Calculated properties

rev-vdW-DF2 predicts that an ordered monolayer of the phosphonic acid C8H19O3P (R-PO(OH)2 → RPO3H* + H*, R = octyl, H* on a surface anion) on bare tetragonal SrTiO3(001), SrO-ended (molecules packed at 4.95 per nm², 3 to a cell) (remark: this kind of calculation missed its lab check; such tilts were far too large) has an average chain tilt angle with respect to the surface normal of 25.7 °.
r2SCAN predicts that barium fluoride (BaF2) (Fm-3m) (fluorite structure, uniaxial tension along [100], all other stress components relaxed) (remark: past the first instability in r2SCAN) has a length of the most stretched F–F bond at 17.5% tensile strain of 3.639 Å, a length of the most stretched F–F bond at 20% tensile strain of 3.717 Å, a length of the most stretched F–F bond at 22.5% tensile strain of 3.794 Å, a length of the most stretched F–F bond at 25% tensile strain of 3.872 Å, a length of the most stretched F–F bond at 27.5% tensile strain of 3.949 Å and a length of the most stretched F–F bond at 30% tensile strain of 4.026 Å.
RPBE on rescaled rev-vdW-DF2 geometries predicts that atomic fluorine incorporated interstitially just below the Al-terminated (001) facet of θ-CuAl2 (energetically most favourable site 2.15–5 Å into the slab, at 1.4 F atoms per square nanometre) (remark: the same calculation in rev-vdW-DF2 missed its lab check on pure metals) has an energy change on inserting one F atom into the solid from gaseous HF with evolution of ½ H2 gas (negative if energy is released) of 0.00 eV.
PBE0-D3(BJ) on r2SCAN+rVV10 geometries predicts that the reaction Si-O + HBr → Si-Br + H-O of one molecule with one Si-O bond in amorphous MgSiO3 (at one 1.66 Å bond picked for a low transition state and for a low product, with the attacked Si bonded to 4 O, and the leaving O to 1 Si and 2 Mg at angles of 93° and 115° to the bond) (remark: a learned potential made the glass) has a calculated band gap E_g at Γ of the pristine host (no molecule present) of 5.90 eV.
LDA predicts that polar o-Hf0.5Zr0.5O2 co-doped with cation-site Al (6.25%) and anion-site H (3.12%) (zero stress, single Hf15Zr15Al2O62H2 SQS cell, homogeneous polarization switching with polar and spacer layers interchanged) (remark: not checked against measurements) has an end-point energy difference of the switching path (final minus initial) at fixed dopant arrangement of 32.8 meV per formula unit and a spontaneous polarization P_s (half the switched charge along c) of 49.0 μC/cm2.
RPBE//rev-vdW-DF2 gives the reaction Ir(acac)(CO)2* → Ir(CH3C(O)CHC(CH2)O)(CO)2* + H* on Ir(100) (acac: acetylacetonate) (remark: it probably has a faster way to split) a forward activation barrier from the adsorbed reactant of 0.73 eV and a transition-state energy relative to the gas-phase reactant of -0.31 eV.
r2SCAN-D4//ωB97X-D3(BJ) gives the gas-phase ion-pair formation e⁻ + AsH(NEt2)2 → As(NEt2)2⁺ + H⁻ + e⁻ (remark: not checked against measurements) a thermodynamic threshold (T = 0 K) of 7.62 eV.
HSE06-D3(BJ)//r2SCAN+rVV10 with a CCSD(T) cluster correction predicts that the etch step (*N)2(*NH)SiH + HF(g) + NH3(g) → (*N)(*NH)SiHF + *NH + NH3(g) (HF breaking the Si-N back bond (to *N), with NH3 as the proton's relay) on β-Si3N4(0001) with 6.0 Si-H and 6.0 NH per nm² (1.50 nm² cell) (remark: not checked against measurements) has a co-adsorption energy of the two reactant molecules (negative if bound) of -0.96 eV, an E_rxn (non-interacting products minus non-interacting reactants) of 0.07 eV and a reaction energy ΔE_r (free reactants to adsorbed products, desorption excluded) of -0.23 eV.
HSE06 on r2SCAN geometries gives Ir interstitial in a-In2O3 (net charge -1, Fermi energy at midgap, cell average over ground-state sites) (remark: not checked against measurements; a learned potential made the glass; charge or spin leaves the guest in some cells; an electronic state is unsure) a solution energy relative to a free Ir atom of -3.43 eV.
r2SCAN gives a nearest-neighbor F(i)–V(Ga) pair in wurtzite gallium nitride (net magnetization 2 μB (q = 0), 1 μB (q = -1)) (remark: the same atoms are lower as another defect; the spin is unsure; such energies were too low in their lab check) a vertical emission energy for radiative electron capture at charge state 0 of 0.88 eV, an E_opt (vertical), electron photoionization to the conduction band from charge -1 of 1.61 eV, an E_em for hole capture at q = -1 (vertical, if radiative) of 0.75 eV and a vertical photoionization energy for hole emission from charge state 0 of 1.49 eV.
r2SCAN predicts that a vacancy of Hf next to a vacancy of O in monoclinic HfO2 (P21/c) (on the O site with 3 Hf neighbours at a mean 2.08 Å, net spin 0 μB at charge 0 and 1 μB at charge -1, in a metastable form at charge 0) (remark: one charge is never the lowest (negative U); the carrier changes its orbital on the way; one vibration describes it poorly; the host also self-traps holes; from an extrapolated curve; such barriers missed their lab check, and real ones can be far lower) has a classical hole capture barrier at charge -1 from the configuration coordinate diagram of 0.74 eV and a Marcus barrier for hole capture in charge state -1 of 0.47 eV.
rev-vdW-DF2 predicts that atomic H adsorbed on Al-terminated Al3Ti(110) precovered with 15.0 F per nm² (1.4 nm² cell) (remark: the surface itself rearranges; the layer has a lower arrangement that the search missed; may include a further rebuilding of the surface) has a Bader net charge Q_ads of -0.71 e, a work function shift upon adsorption of -0.03 eV and a wavenumber of the stiffest harmonic adsorbate mode of 1557 cm⁻¹.
PBEsol on r2SCAN geometries predicts that an excess Ag atom dissolved in fluorosilicate glass (SiOF) at 7% F (net charge +1, Fermi energy at midgap, cell average over ground-state sites) (remark: not checked against measurements; the glass is a bond-switching model) has an E_sol vs. bulk Ag of 2.11 eV and a solution energy relative to a free Ag atom of -0.98 eV.
PBEsol (partly with r2SCAN force constants) + T-matrix predicts that a Na(i) center in wurtzite zinc oxide (q = +1) (remark: not checked against measurements; the defect's scattering is probably a little low; a charged defect's resonance can depend on the cell's size) has a lowest resonance frequency in phonon scattering from the phase shifts, including broad resonances of 2.5 THz.
ωB97M-V//r2SCAN+rVV10 predicts that the reaction Hf* + 4 F* + Ga(NMe2)3(g) → HfF3(NMe2)(g) + GaF(NMe2)2(g) at the added Hf atom (originally bonded to 6 F) on HfF4(100) with one added HfF4 unit (1.52 nm² cell) (remark: r2SCAN+rVV10 missed its lab check on which materials etch) has an overall reaction energy per removed atom of 2.56 eV.
r2SCAN gives vacancy-mediated migration of Ni in silver (Ag) (Fm-3m) (occupying the Ag lattice site, associated with a missing Ag atom) a net Bader charge of the Ni atom in the transition state of 0.21 e, a m_Ni at the TS of 1.04 μB, a defect relaxation volume in the saddle-point configuration of -7.4 Å^3 and a shortest Ni-Ag interatomic distance at the saddle point of 2.58 Å.
optB88-vdW on rev-vdW-DF2 geometries predicts that an ordered monolayer of the thiol C11H22S (R-SH → RS* + ½ H2, R = undec-10-enyl) on bare Cu(100) (4.51 molecules per nm², 2 per cell) (remark: not checked against measurements; noisy by about 0.05 eV) has a substrate workfunction (WF) before SAM deposition of 4.85 eV.
PBEsol on r2SCAN geometries predicts that a single Ir impurity in OSG (SiCOH) with a CH3/Si ratio of 1 (charge state 0, averaged over cells) (remark: not checked against measurements; the glass is a bond-switching model; a saddle is unconfirmed) has a barrier to diffuse 10 Å from its lowest-energy site of 2.25 eV.
ωB97M-V//r2SCAN+rVV10 with a CCSD(T) cluster correction predicts that the reaction O-H* + O-V(NMe2)3* → (O)2V(NMe2)2* + HNMe2 (later ligand exchange; following O-H* + V(NMe2)4 → O-V(NMe2)3* + HNMe2; the grafted V is bonded to one O of the surface) on amorphous SiO2 with a surface OH concentration of 4.1 per nm² (1.45 nm² simulation cell) (remark: not checked against measurements; one patch of a glass that a learned potential made) has a reaction energy to the separated products of 0.76 eV, a reaction energy ΔE before by-product desorption, products adsorbed of -0.06 eV and an E_des (product) of 0.82 eV.
HSE06 on r2SCAN geometries predicts that a Zn atom (bonded to 4 O; 3.07 Å from the defect) at an O vacancy holding two H (charge +2; as one H on metal and a hydroxyl; the missing O was bonded to 2 In and 2 Zn; nearest metals In at 1.9 Å, Zn at 2.1 Å, Zn at 2.2 Å, Ga at 3.1 Å and In at 3.2 Å) in In-Ga-Zn oxide (amorphous, 1:1:4 metal atomic ratio) (remark: such values missed their lab check; a learned potential made the glass) has a C_Q(⁶⁷Zn) of 16.0 MHz.
r2SCAN-D4//ωB97X-D3(BJ) predicts that the gas-phase abstraction Pt(MeCp)(CH3)3 + O → Pt(cyclo[C(CH2)CHCHCHCH])(CH3)3 + OH (remark: the same calculation in ωB97M-V missed its lab check on transition metals' reaction enthalpies) has a 298 K reaction enthalpy of -74.1 kJ/mol.
G0W0@ωB97X-D3(BJ)//ωB97X-D3(BJ) predicts that gaseous Mo(NMe2)2 (name: bis(dimethylamido)molybdenum) (remark: not checked against measurements) has an electron binding energy of occupied level 1, numbered downward from the highest with degenerate levels taken together of 6.8 eV, an electron binding energy of occupied level 2, numbered downward from the highest with degenerate levels taken together of 7.5 eV, an electron binding energy of occupied level 3, numbered downward from the highest with degenerate levels taken together of 7.7 eV, an electron binding energy of occupied level 4, numbered downward from the highest with degenerate levels taken together of 8.1 eV, an electron binding energy of occupied level 5, numbered downward from the highest with degenerate levels taken together of 8.2 eV and an electron binding energy of occupied level 6, numbered downward from the highest with degenerate levels taken together of 8.5 eV.
HSE06 gives a substitutional fluorine impurity (F_O) in an amorphous oxide of In and Ga in the atomic ratio 1:5 (at an O site with original Ga–O bond lengths of 1.84, 1.84 and 1.92 Å) (remark: a learned potential made the glass; not checked against measurements; one site in one model; one of its charges may have a lower form; it settled at another place or with other bonds; includes a lasting rearrangement of the glass) a transition level ε(+/-) measured down from the CBM of -0.55 eV.
PBEsol on HSE06 geometries predicts that a Cu(Mg) center in magnesium oxide (MgO) (Fm-3m) (charge +1, spin 1, about Oh symmetry, nucleus: Cu with 6 O at 2.03 Å, part of the defect and with the most spin) (remark: transition-metal guests' couplings missed their lab check; much of the isotropic part may be the PAW potential's error; the orbital term is left out, and may be large) has an isotropic hyperfine coupling constant a_iso for ⁶³Cu of -183 MHz.
ωB97X-D3(BJ) predicts that the exchange reaction InHCl2(g) + AlH3(g) → InH2Cl(g) + AlH2Cl(g) has a molar reaction entropy Δ_rS at T = 298 K and p = 1 bar of 9.8 J/(mol K) and a zero-point energy correction to the reaction enthalpy of 2.0 kJ/mol.
PBEsol gives BaZrO3 in the perovskite structure with 1 vacant Zr site and 2 vacant O sites for every 8 formula units (minimum-energy configuration among those sampled, fully optimized, Pm symmetry, a ≤ b ≤ c in pseudocubic notation, monodomain, clamped-cell response at 0 K) (remark: the same calculation in r2SCAN+rVV10 missed its lab check; the cell is polar, so this may be a frozen ferroelectric's response; its symmetry isn't settled) a Tr(ε_static)/3 of 62.9, an a-axis static dielectric constant of 74.7, a static permittivity ε_b of 71.5 and a c-axis static dielectric constant of 42.5.
DD-RSH-CAM predicts that interstitial Ta in Al8SbAs7 (F-43m) (an ordered alloy) (remark: a lower state may be missing; spin-orbit coupling matters here, and is left out; less sure for a partly filled d or f shell; this method missed its lab check) has a transition level ε(2+/+) measured from the VBM of 0.96 eV, a transition level ε(2+/+) measured down from the CBM of 0.83 eV, a transition level ε(+/0) measured from the VBM of 1.41 eV and a transition level ε(+/0) measured down from the CBM of 0.38 eV.
optB88-vdW//rev-vdW-DF2 gives the elementary step Si2H6* → SiH3SiH2* + H* on CoSi(100) (Co/Si termination) precovered with 1.9 cyclopentadienyl (Cp) per nm² (periodic surface cell of 1.56 square nanometres) (remark: the same calculation in rev-vdW-DF2 missed its lab check on clean surfaces' barriers; the clean surface's value is doubtful; the clean surface's cell may differ in width) an E_TS(covered) − E_TS(clean), both relative to the gas phase of -0.11 eV.
HSE06 on r2SCAN geometries predicts that Ge on In's site at the In core of the 30° Shockley partial in InP (F-43m) (Burgers vector 1/6⟨112⟩, line along ⟨110⟩, glide plane (111), core structure: glide set, with its core atoms paired along the line, one defect per 16.7 Å of line) (remark: not checked against measurements) has a ground-state charge of the core-segregated defect, Fermi level 65% of the gap above the valence band edge of 1 e and a most stable charge state in the bulk with the Fermi level 65% of the way up the gap of 1 e.
r2SCAN gives a Ga atom (bonded to 4 O; 3.29 Å from the defect) at an O vacancy with one H 2.2 Å away (charge -1; as H on metal; the missing O was bonded to 2 In and 2 Ga; the metals nearest to the vacant site are In at 1.5 Å, Zn at 1.7 Å, In at 2.3 Å, Ga at 2.8 Å and Ga at 3.7 Å) in In-Ga-Zn oxide (amorphous, 4:2:3 metal atomic ratio) (remark: such values missed their lab check; a learned potential made the glass; metals trap two of the electrons, and in HSE06 such forms are almost never as stable as charge +1) a quadrupole interaction constant C_Q of the ⁷¹Ga nucleus of -5.7 MHz and an EFG asymmetry parameter η of 0.70.
PBEsol on HSE06 geometries predicts that a nearest-neighbor N(O)–La(Zr) pair in zircon-type ZrSiO4 (charge 0, spin 1, about Cs symmetry, nucleus: N with 1 Si at 1.79 Å, 1 Zr at 2.29 Å and 1 La at 2.67 Å, part of the defect and with the most spin) (remark: the ground state is unsure) has a ¹⁴N Fermi contact hyperfine constant of 17.6 MHz, a ¹⁴N anisotropic hyperfine constant b (A∥ = a + 2b) of -18.2 MHz, a quadrupolar coupling constant C_Q for nitrogen-14 of -4.45 MHz and a spin density integrated over the atom's Voronoi cell of 1.508 electrons.
PBEsol predicts that the band of the symmetric Si-C stretch of CH3 bonded to Si (mixed with the symmetric Si-O stretch of O bonded to two Si; the higher in wavenumber of 2 such; one mode per cell) at the reacting site after the step O-H* + SiMe3(NMe2) → O-SiMe3* + HNMe2 on Si0.5Ge0.5(100), with OH on each dimer's Si and H on its Ge, on alternate sides of the row (slab model with a cell area of 1.2 nm²) (remark: not checked against measurements; one random arrangement of the alloy; the product may have lower forms; rough, from few k-points) has an in-plane infrared intensity I_x + I_y per cell of 27 km/mol.